Computed values

Calculations on V3Al [Pm-3n] with PBEsol yield a formation energy per atom of -0.13 eV/atom.

Calculations on Cu2InAlO4 [P2/m] with HSE06 yield a calculated smallest valence-to-conduction band gap at the same k-point of 2.479 eV.

Calculations on Ta3Nb5N8 [P3m1] (+1.5% uniaxial strain along [0001]) with PBEsol yield a mean density of states in a window of roughly ±0.4 eV centred on EF of 0.096 states/eV per atom, a strain-induced change in total energy of 5.505 meV per atom and a stress along the uniaxial loading direction (positive for tension) of 11.22 GPa.

Calculations on ordered W0.75Mo0.25O3 [Amm2] (-2.4% axial strain in the [010] direction) with r2SCAN yield an a-axis length of 5.373 Å, a unit cell dimension b of 10.37 Å, a unit-cell edge length c of 8.017 Å, a crystal density of 6.243 g cm⁻³, an average distance from each atom to its closest neighbor of 1.814 Å and a minimum first-shell distance around O of 1.717 Å.

With PBE+U, we obtain for Mn8Cs3O17 [C2/m] an average volume per atom of 13.6 Å³/atom.

Calculations on ZnTi [R-3m] with AM05 yield a mean density of states in a window of roughly ±0.2 eV centred on EF of 0.665 states/eV per atom, a mean Fermi velocity ⟨vF⟩ of 3.797 10⁵ m/s and an energy relative to the CsCl-type phase of 154.3 meV per atom.

With HSE06@PBE, we obtain for a sheet of Bi2Te2Se (-1% biaxial strain in its plane) a calculated VBM–CBM gap of 1.39 eV.

Calculations on a two-dimensional structure of SnCa2Se6O with HSE06@PBE yield a calculated smallest valence-to-conduction band gap at the same k-point of 2.595 eV.